DFT results

At the HSE06 level, a neutral Ge-on-Au antisite (next to 1 Au and 2 Ge) in orthorhombic barium gold germanide Ba2Au3Ge (Pmm2, no. 25) (calculated in a cell of 24 atoms) shows an average DOS within approximately ±0.4 eV of the Fermi level of 0.419 states/eV per atom. According to vdW-DF3-opt1, ScNi8P2 (C2/m) has an average DOS within approximately ±0.4 eV of the Fermi level of 0.820 states/eV per atom. At the r2SCAN+SOC level, a Cd dopant on an Ag site in tetragonal intermetallic Sr2Ir3AgSn4 (P-4m2, no. 115) (1-in-4 replacement) shows an average DOS within approximately ±0.4 eV of the Fermi level of 0.582 states/eV per atom. According to HISS, a neutral Sc vacancy defect (5-fold site) in rhombohedral Sc8P3Te3S (R-3m, no. 166) (calculated in a cell of 30 atoms) has an average DOS within approximately ±0.4 eV of the Fermi level of 0.387 states/eV per atom. At the r2SCAN+SOC level, orthorhombic intermetallic Ag7In2Ga2Sn (Cmmm, no. 65) shows an average DOS within approximately ±0.4 eV of the Fermi level of 0.294 states/eV per atom. At the r2SCAN+D3(BJ) level, an As dopant on a Se site (site 7 of 10) in trigonal zirconium tin platinum selenide ZrSnPt3Se10 (P3m1, no. 156) (1-in-30 replacement) shows an average DOS within approximately ±0.4 eV of the Fermi level of 0.160 states/eV per atom. At the BLYP level, orthorhombic vanadium nickel silicide V3Ni4Si4 (Immm, no. 71) shows an average DOS within approximately ±0.4 eV of the Fermi level of 0.843 states/eV per atom. At the HISS level, a neutral Nb-on-Ge antisite in tetragonal niobium germanide Nb3Ge2 (P4/mbm, no. 127) (calculated in a cell of 30 atoms) shows an average DOS within approximately ±0.4 eV of the Fermi level of 0.391 states/eV per atom. At the r²SCAN level, orthorhombic barium magnesium gold silicide BaMg2AuSi (Fmm2, no. 42) shows an average DOS within approximately ±0.4 eV of the Fermi level of 0.399 states/eV per atom. According to PBEsol, a neutral Ga-on-Al antisite in tetragonal intermetallic CoGa4Al (I4/mcm, no. 140) (calculated in a cell of 24 atoms) has an average DOS within approximately ±0.4 eV of the Fermi level of 0.397 states/eV per atom. At the r²SCAN level, a neutral Bi-on-Pd antisite in orthorhombic intermetallic Ba5Pd2Bi (Fmmm, no. 69) (calculated in a cell of 32 atoms) shows an average DOS within approximately ±0.4 eV of the Fermi level of 0.744 states/eV per atom. At the HSE06 level, tetragonal iron silicide Fe5Si3 (I4/mcm, no. 140) shows an average DOS within approximately ±0.4 eV of the Fermi level of 0.231 states/eV per atom, a spin polarization P close to the Fermi level of -22.02 % and a maximum local spin moment of 2.346 Bohr magnetons. In the lab, Fe5Si3 (Mn5Si3 type, P63/mcm) shows an ordered moment of 1.05 μB (for Fe, one of two inequivalent Fe sites). At the r²SCAN level, a neutral S vacancy defect in tetragonal indium aluminum sulfide InAlS2 (I4/mcm, no. 140) (calculated in a cell of 32 atoms) shows an average DOS within approximately ±0.4 eV of the Fermi level of 0.080 states/eV per atom. At the LDA level, orthorhombic intermetallic Ca2Ag (Pnma, no. 62) shows an average DOS within approximately ±0.4 eV of the Fermi level of 0.822 states/eV per atom. According to PBEsol, monoclinic intermetallic Mg5Ag5Zn2 (C2/m, no. 12) has an average DOS within approximately ±0.4 eV of the Fermi level of 0.288 states/eV per atom. At the GAM level, tetragonal intermetallic Pt3Al (P4/mbm, no. 127) shows an average DOS within approximately ±0.4 eV of the Fermi level of 0.583 states/eV per atom. At the HSE06 level, a neutral Ba vacancy defect (8-fold site) in tetragonal intermetallic Ba2Bi (I4/mmm, no. 139) (calculated in a cell of 30 atoms) shows an average DOS within approximately ±0.4 eV of the Fermi level of 0.355 states/eV per atom. At the BEEF-vdW level, a C dopant on an O site in tetragonal ruthenium oxide RuO2 (P4_2/mnm, no. 136) (1-in-16 replacement) shows an average DOS within approximately ±0.4 eV of the Fermi level of 0.686 states/eV per atom. According to HSE06, Zn substituting for Al in Al2C (P63/mmc) (1 in 36) has an average DOS within approximately ±0.4 eV of the Fermi level of 0.071 states/eV per atom. According to HISS, monoclinic lanthanum chromium carbide La2Cr2C3 (C2/m, no. 12) has an average DOS within approximately ±0.4 eV of the Fermi level of 0.413 states/eV per atom. According to BEEF-vdW, a Bi dopant on a S site (site 5 of 7) in trigonal W2Ta2S7Te (P3m1, no. 156) (1-in-21 replacement) has an average DOS within approximately ±0.4 eV of the Fermi level of 0.329 states/eV per atom. According to PBEsol, monoclinic Ag3KClF5 (Pm, no. 6) has an average DOS within approximately ±0.4 eV of the Fermi level of 0.425 states/eV per atom. At the rVV10 level, a Br dopant on a S site (site 1 of 8) in trigonal hafnium zirconium niobium sulfide Hf2ZrNbS8 (P3m1, no. 156) (1-in-32 replacement) shows an average DOS within approximately ±0.4 eV of the Fermi level of 0.322 states/eV per atom. At the BEEF-vdW level, NbTi2Si3C6 (P3m1) shows an average DOS within approximately ±0.4 eV of the Fermi level of 0.262 states/eV per atom. According to vdW-DF-cx, ZrS (P4/nmm) has an average DOS within approximately ±0.4 eV of the Fermi level of 0.611 states/eV per atom. According to rVV10, orthorhombic palladium telluride PdTe4 (Pmna, no. 53) has an average DOS within approximately ±0.4 eV of the Fermi level of 0.549 states/eV per atom. According to TM, a neutral Te-on-Sc antisite (next to 3 As and 3 Te) in hexagonal Sc3As2Te (P6_3/mmc, no. 194) (calculated in a cell of 48 atoms) has an average DOS within approximately ±0.4 eV of the Fermi level of 0.330 states/eV per atom. At the r²SCAN level, a Mg dopant on a Na site (site 1 of 2) in MgZn2-type BaNa2 (1-in-24 replacement) shows an average DOS within approximately ±0.4 eV of the Fermi level of 0.789 states/eV per atom. According to r²SCAN, a Ta dopant on a Ni site in rhombohedral nickel carbide Ni3C (R-3c, no. 167) (16.7% Ta doping) (remark: doubtful: the average over energy may be far from the value at the Fermi level itself, and can even change the other way) has an average DOS within approximately ±0.4 eV of the Fermi level of 0.539 states/eV per atom. At the HSE06 level, orthorhombic intermetallic AuCu4Sn3 (Pmm2, no. 25) shows an average DOS within approximately ±0.4 eV of the Fermi level of 0.344 states/eV per atom. At the PBEsol level, a Ni dopant on a Fe site in hexagonal iron boride Fe2B3 (P6_3/mmc, no. 194) (6.25% Ni doping) shows an average DOS within approximately ±0.4 eV of the Fermi level of 0.397 states/eV per atom. According to LDA, an Al dopant on a Co site (site 6 of 7) in trigonal intermetallic Co7Pd2Ni5 (P3m1, no. 156) (14.3% Al doping) has an average DOS within approximately ±0.4 eV of the Fermi level of 1.394 states/eV per atom, a spin polarization P close to the Fermi level of -47.15 %, a net μ_spin per cell of 11.67 Bohr magnetons and a maximum local spin moment of 1.604 Bohr magnetons.